{"formula": "ZnBeS2", "sg": "Cm, monoclinic", "case": "(11-20) slab, film thickness 3.6 Å", "xc": "HSE06", "CBM depth below vacuum [eV]": 2.38}
{"formula": "Al5In", "sg": "P4/mmm, tetragonal", "xc": "PBEsol", "minimum optical phonon frequency ω_min at the Γ point (imaginary modes negative) [cm-1]": 35.42}
{"formula": "AlGa3P2As2", "sg": "Amm2, orthorhombic", "case": "Si_As center, site fraction 1/8", "xc": "PBEsol", "substitution energy [eV]": 1.59}
{"formula": "SrY3In2", "sg": "Pmc21", "case": "(110) surface, 14.0 Å film", "xc": "PET-OMAD-S (machine-learned potential)", "surface energy γ [J/m2]": 0.98}